GeSiCSn (#156) by PBE+D3(BJ) → density of states within about 0.4 eV of the Fermi level 0.062 states/eV per atom
titanium disilicide (TiSi<sub>2</sub>), slab cut parallel to the (010) plane, thickness ~10 Å, Ge replacing the outermost Si atoms by PBE → density of states within about 0.2 eV of the Fermi level 0.522 states/eV per atom
4H-gallium(II) selenide, free-standing 2D crystal, 1-layer by r2SCAN+D3(BJ)-ATM → cleavage energy 0.21 J/m2
MgBe<sub>2</sub>As<sub>2</sub>(11-20) surface (#164), thickness t = 7.5 Å by HSE06@PBE → ionization energy 5.12 eV